DFT results

crystal, theory, WF [eV]
CrB-type strontium monogermanide(010) slab, PBE, 2.0